Calculated properties

We ran HSE06 ΔSCF on r2SCAN+rVV10 geometries on an O atom (in C6H15O3Si; bonded to C and Si; accepting an H bond from O; one of 3 alike) of the adsorbed product of the step O-H* + Si(OEt)4 → O-Si(OEt)3* + EtOH on OH-terminated α-cristobalite SiO2(101) bearing 4.9 single Si–OH groups per square nanometer (coverage 0.61 × 10¹⁴ cm⁻²) (remark: its lab check passed, but had no case like this; the product may have lower forms) and found that its oxygen 1s ionisation energy referred to the adsorbate-free surface's vacuum level after calibration against a single measured line is 538.12 eV and its O 1s CLS relative to the substrate component is 0.16 eV.